Computed values

Crystal, Symmetry, System, Theory, Remark, Result
Al(CH3CH(CH2)CH3)2Cp adsorbed on Al-terminated Al3Ti(110), -, -, optB88-vdW//rev-vdW-DF2, the same calculation in rev-vdW-DF2 missed its lab check on binding energies, harmonic Gibbs free energy of adsorption at 10 Pa and 200 °C 0.45 eV; harmonic Gibbs free energy of adsorption at 10 Pa and 300 °C 0.74 eV; harmonic Gibbs free energy of adsorption at 10 Pa and 400 °C 1.03 eV
bare Ir(111), -, "N atom (bonded to 2 C and Hf, and to Ir of the surface; one of 3 alike) of intact adsorbed HfCp(NMe2)3, coverage 0.98 per nm²", PBEsol ΔSCF on r2SCAN+rVV10 geometries, not checked against measurements, "N 1s core-level shift (CLS) referenced to N with 2 C and one Hf as bonded neighbors in the free CpHf(NMe2)3 molecule, corrected by adding the work function of the adsorbate-free surface 1.49 eV"
α-cristobalite SiO2(101) with 4.9 single silanols per nm², -, "C atom (in a molecule with no bond to the surface; bonded to 2 H, C and P) of intact adsorbed BuPO3H2, coverage 0.61 per nm²", r2SCAN on r2SCAN+rVV10 geometries, -, "Bader atomic charge q(C) in the electronic ground state -0.61 e; Q_Bader of C (final state, incl. core-hole charge) -1.41 e; gain in QTAIM electron population of the adsorbate due to the core hole (exaggerates the charge transfer) 0.07"
InGaZnO₄ in the amorphous state, -, "O atom (bonded to 1 Ga and 3 Zn; to 1 In, 1 Ga and 3 Zn without the defect; 3.18 Å from the defect) at an O vacancy (charge 0; the missing O was bonded to 1 Ga and 3 Zn; nearest metals Zn at 1.7 Å, Zn at 1.8 Å, Ga at 1.8 Å, Zn at 2.6 Å and In at 3.4 Å)", DFT (r2SCAN), "such values missed their lab check; a learned potential made the glass; the sign means little, as η is near 1", ¹⁷O quadrupole coupling C_Q (eQV_zz/h) -2.36 MHz; asymmetry η_Q of the quadrupole coupling tensor 0.91
perovskite SrHfO₃ containing 1 Sr vacancy and 2 interstitial H per 8 formula units, -, "most favorable arrangement found, cell and ions relaxed, space group Pm, pseudo-cubic axes with a ≤ b ≤ c, monodomain fixed-strain response at 0 K", DFT (PBEsol), the same calculation in r2SCAN+rVV10 missed its lab check, average total (electronic + ionic) dielectric constant 28.1; static dielectric constant along a 28.9; static dielectric constant along b 27.8; static dielectric constant along c 27.5
amorphous HfO2 with 6.7 OH per nm², -, "(1,3-cyclohexadiene)(p-cymene)ruthenium adsorbed, 1.19 nm² cell", transition-state theory on optB88-vdW//r2SCAN+rVV10, not checked against measurements; one patch of a glass that a learned potential made, k_B T² d ln k_des/dT for molecular desorption at 250 °C 1.50 eV; log10 of the molecular desorption rate constant in s⁻¹ at 150 °C 0.7; log10 of the molecular desorption rate constant in s⁻¹ at 250 °C 4.2; log10 of the molecular desorption rate constant in s⁻¹ at 350 °C 6.5; log10 of the molecular desorption rate constant in s⁻¹ at 450 °C 8.1
bixbyite indium sesquioxide, -, "Oᵢ–Hᵢ, charge 0, spin 1/2, about C1 symmetry, nucleus: In with 6 O at 2.17 to 2.24 Å, 2.64 Å from the atom with the most spin", hybrid DFT (HSE06), this charge is never the stable one, NQCC of ¹¹⁵In 166 MHz; asymmetry of the EFG tensor 0.18; Voronoi atomic spin population ρ -0.004 electrons; integrated s spin density inside the atomic PAW sphere -0.002 electrons; p-orbital spin population in the atom's PAW sphere -0.003 electrons
clean (100) surface of TiN, -, "reaction WF6 → WF5* + F* at a full inhibitor layer of acetylacetone (enol) (bound by Hacac → C5H7O2* + ½ H2; 3.4 per nm²), less one molecule per cell,, lateral cell area: 1.78 nm²", optB88-vdW//r2SCAN+rVV10, not checked against measurements; the top may be a constrained point on the way into the layer, "energy of the transition state with respect to the separated reactants -0.82 eV; ΔE_TS = E_TS(with inhibitor) − E_TS(without inhibitor), best site on each surface 1.82 eV"
amorphous In-Ga-Zn oxide (In:Ga:Zn = 1:3:2), -, "Zn atom (bonded to 4 O; to 5 O without the defect; 2.63 Å from the defect) at an O vacancy holding one H (charge +1; as H on metal; the missing O was bonded to 2 In, 1 Ga and 1 Zn; nearest metals Ga at 1.7 Å, In at 2.1 Å, In at 2.6 Å, Zn at 2.6 Å and Ga at 3.7 Å)", DFT (r2SCAN), such values missed their lab check; a learned potential made the glass, ⁶⁷Zn quadrupolar coupling constant C_Q 26.1 MHz; asymmetry η_Q of the quadrupole coupling tensor 0.12
monoclinic zirconium oxide, -, "Hᵢ–Al_{Zr}, global-minimum configuration found for each charge state", DD-r2SCAN, not checked against measurements, "minimum principal component of the elastic dipole tensor for q = 0 (positive = expansive) -12.2 eV; intermediate principal elastic dipole component, charge 0 (sign convention: positive = expansive) -3.9 eV; largest principal value of the elastic dipole tensor in charge state 0 (positive for lattice expansion) 2.3 eV"
"wurtzite AlN alloyed with Mg and Sn at 8.33% and 8.33% of the cation sites, respectively", -, "fully relaxed, single Al₄₀Mg₄Sn₄N₄₈ SQS", DFT (LDA), the same calculation in HSE06 missed its lab check, theoretical band gap E_g (counting any defect levels) 2.48 eV
"SiHMe3 adsorbed on Ru(0001), with a full layer of H in fcc hollows", -, "adsorbed without dissociation, 0.99/nm²", r2SCAN+rVV10, not checked against measurements, binding energy to the surface (negative if bound) -0.38 eV
amorphous oxide with a metal composition of In:Ga:Zn = 2:1:2, -, hydroxyl's O at an O vacancy holding two H (charge +2), LAK ΔSCF on r2SCAN geometries, "a learned potential made the glass; without the cell's charged background, about 0.2 eV higher per unit of positive charge; some sites aren't minima in HSE06", "mean O 1s binding energy of 4 sites minus that of all O atoms in the defect-free film 1.48 eV; lowest O 1s core-level shift among 4 sites, relative to the mean O 1s binding energy of the defect-free film 1.15 eV; O 1s BE shift vs. the defect-free film's O mean (highest of 4 sites) 1.87 eV"
O vacancy with added N near the interface of amorphous HfO2 on monolayer WSe2, -, "2.0 Å deep in a-HfO₂, measured from interface 1", HSE06+D3(BJ), one site in one model; includes a wider rearrangement of the stack; not checked against measurements, energy required to remove the N atom to a free neutral atom at fixed defect charge +1 5.44 eV
Mn substituting for Si at the Σ11 (113)[11̄0] symmetric tilt grain boundary in fluorite CoSi₂, -, number of solute atoms per unit GB area = 2.13 nm⁻², DFT (r2SCAN), -, "min. Mn-Co interatomic distance, d_min 2.50 Å; min. Mn-Si interatomic distance, d_min 2.51 Å; grain boundary expansion relative to the clean boundary, measured along the boundary normal 0.04 Å; Mn solute magnetic moment 3.65 μ_B"
an isolated pair of neutral Kr and Sn atoms, -, "lowest electronic state found, relative to the separate atoms", scalar-relativistic Hartree-Fock, not checked against measurements, interaction energy at a separation of 1.3 Å 70.21 eV; interaction energy at a separation of 1.4 Å 49.29 eV; interaction energy at a separation of 1.5 Å 34.72 eV; interaction energy at a separation of 1.6 Å 24.50 eV; interaction energy at a separation of 1.8 Å 12.29 eV; interaction energy at a separation of 2 Å 6.248 eV
oxidation of the Si-Si linkage in SiH₂(SiH₃)-SiH₃ (a molecular model of silicon) in aqueous media with H₂SO₅ as the oxidant, -, "3 extra waters included explicitly, relative to the preassociated etchant at 1 M, single-step oxidation path", ωB97M-V/SMD//B3LYP-D4, this method missed its lab check, "ΔG_RC relative to isolated reactants (T = 25 °C) 31.6 kJ mol⁻¹; Gibbs energy of the transition state relative to the separated reactants (2 Si-O bonds form, Si-Si breaks, O-O breaks and 2 H transfers, 25 °C) 135.1 kJ/mol; ΔG of the product complex vs. separated reactants (25 °C) -470.1 kJ mol⁻¹"
individual Co atom on an uncovered GaN(101̄0) substrate, -, -, r2SCAN+rVV10, functionals disagree on its spin, adatom–N bond length (shortest) at the lowest-barrier diffusion transition state 2.26 Å; height above the topmost atom of the clean surface at the saddle point of the lowest-barrier hop 1.14 Å; Bader charge at the transition state for the most favourable hop 0.41 e; unsigned Hirshfeld spin moment of the adatom in the transition state for the easiest hop 2.36 μ_B
"adsorption system of C₂H₂ on hydroxylated TiO₂(001) (anatase), 4.7 terminal OH nm^-2", -, "adsorbed without dissociation, 0.78/nm²", r2SCAN+rVV10, not checked against measurements; the real surface's reconstruction is left out, binding energy to the surface (negative if bound) -0.36 eV
gaseous disilazane⁺, -, "doublet, cation of: disilazane", ωB97X-D3(BJ), -, ZPVE 1.776 eV
Yb in place of Hf at the 180° domain wall on (010) in polar orthorhombic (Pca21) Hf0.5Zr0.5O2, -, "with the tetragonal pattern reversed and the polar layers in register, which is locally Pbca, cations ordered in planes that alternate along c, charge -1, defect at (0, 0, 0) of the non-polar parent's cell, one defect per 53 Å² of wall, wall moving with oxygen crossing the cation plane", r2SCAN+rVV10, not checked against measurements, "ΔE‡ for motion of the undefected domain wall, same area of wall 0.743 eV"
(101̄4)-oriented NiCl₂ surface, -, "reaction Ni(CH3CN)* + CH3CN(g) → Ni(CH3CN)2* at a top Ni atom (originally bonded to 5 Cl), lateral cell area of 1.44 nm²", RPBE//r2SCAN+rVV10, not checked against measurements, ΔE_rxn for the ligand-uptake step 0.77 eV
Ca3Pd2, R-3, r2SCAN structure, r2SCAN + Boltzmann transport with a constant relaxation time, this method missed its lab check on Hall coefficients for a constant mean free path; a component's sign depends on the scattering that is assumed, "ordinary low-field Hall coefficient R_H for B ∥ a at 295 K (negative for electrons) -3.17 ×10⁻¹⁰ m³/C; ordinary weak-field Hall coefficient at 295 K with the field along the c axis (negative for electron-like carriers) -11.3 ×10⁻¹⁰ m³/C; low-field ordinary Hall constant at 295 K, averaged over field directions (positive if hole-like) -5.87 ×10⁻¹⁰ m³/C"
"polar orthorhombic (Pca2_1) ZrO₂, Gd on 3.12% of cation sites, Sc on 3.12% of cation sites, compensating O vacancies on 1.56% of O sites", -, "σ = 0, one Zr₃₀GdScO₆₃ SQS supercell, coherent polarization reversal with polar/spacer layer exchange", DFT (PBEsol), not checked against measurements, "ferroelectric switching energy barrier 35.6 meV per formula unit; reaction energy of polarization switching, E_final − E_initial, without dopant rearrangement 19.2 meV per formula unit; half the switched polarization along c 49.0 μC/cm²"